Computed values

1. C8H15FN6O4S (P-1): r2SCAN+rVV10 mean Bader basin volume (C) 7.2 Å³, mean Bader basin volume (H) 4.1 Å³, mean Bader basin volume (O) 17.0 Å³, mean Bader basin volume (N) 15.3 Å³, mean Bader basin volume (S) 16.7 Å³, mean Bader basin volume (F) 16.6 Å³